{"compound": "Ag3 Ti1", "space_group": "P63/mmc", "system": "(0001) plane strained biaxially by +1%", "method": "EAM (force field)", "frequency of the lowest Γ-point optical mode (negative values denote imaginary frequencies) [cm⁻¹]": 66.89}
{"compound": "Cs1 In1 Te2", "space_group": "I-4m2", "method": "PBEsol", "C13 [GPa]": 15.43, "C33 [GPa]": 32.38, "C44 [GPa]": 13.22, "Poisson's ratio (Voigt–Reuss–Hill average)": 0.271, "longitudinal wave velocity of the polycrystalline aggregate [km/s]": 2.716, "transverse sound velocity vt of the polycrystalline aggregate [km/s]": 1.523}
{"compound": "Hf1 Ir2 Sc3", "space_group": "Fmm2", "method": "r2SCAN", "computed band gap [eV]": 0.00}
{"compound": "ordered Sc0.25Ga0.25Al0.5N", "space_group": "R3m", "system": "(0001) plane strained biaxially by +1.5%", "method": "SOGGA", "elastic strain energy [meV/atom]": 6.006, "average in-plane stress (tensile positive) [GPa]": 5.573}
{"compound": "Co1 Cu1 W1", "space_group": "Imm2", "method": "PBEsol", "bulk modulus K [GPa]": 266}
{"compound": "cristobalite-type PNO", "space_group": "I212121", "method": "revM11", "computed direct band gap [eV]": 12.77}
{"compound": "Al1 Hf2 Pt2 Sb1", "space_group": "I-42d", "method": "r2SCAN", "directionally averaged hole effective mass (harmonic mean) [m₀]": 0.527}
{"compound": "Mo1 S5 Te1 W2", "space_group": "Cm", "method": "r²SCAN+D3(BJ)", "heat of formation [eV per atom]": -0.86}
{"compound": "RhCo3Al4", "space_group": "P4/mmm", "method": "HSE06", "C33 [GPa]": 382.7, "C44 [GPa]": 148.2, "Poisson's ratio (Voigt–Reuss–Hill average)": 0.223, "longitudinal wave velocity of the polycrystalline aggregate [km/s]": 7.548, "transverse sound velocity vt of the polycrystalline aggregate [km/s]": 4.505, "θD from elastic constants [K]": 655.3}
{"compound": "Ge1 Pd1 Si1 Ta1", "space_group": "Pmn21", "method": "PBEsol", "θD from elastic constants [K]": 293.4}
{"compound": "ordered In0.5Al0.5GaPBi", "space_group": "Amm2", "method": "r2SCAN", "density of states within about 0.4 eV of the Fermi energy [states/eV per atom]": 0.067, "highest Γ-point phonon frequency of the simulation cell [cm⁻¹]": 348.5, "excess enthalpy over a mechanical mixture of Amm2 InGa3P2Bi2 and Amm2 InAl3P2Bi2 [meV/atom]": 2.364}
{"compound": "MgCd2HgS4", "space_group": "P3m1", "method": "PBEsol", "cell volume per atom [Å^3/atom]": 24.3}
{"compound": "Cu2 Mg1 Si1 Te4", "space_group": "I-4", "method": "PBE0+SOC", "cell volume per atom [Å^3/atom]": 28.1}
{"compound": "Ge3 O9 Si1 Sn1", "space_group": "C2", "method": "r2SCAN", "cell volume per atom [Å^3/atom]": 12.3}
{"compound": "As1 Bi3 P2", "space_group": "Cm", "method": "r²SCAN+D3(BJ)", "remark": "doubtful: the cell and its end members may not have kept one structure", "excess enthalpy over a mechanical mixture of Cm AsP5 and Cm AsBi5 [meV/atom]": 45.25}
{"compound": "Ag2 Ga1 Si1 Sr1", "space_group": "I4mm", "method": "HISS", "computed band gap [eV]": 0.00}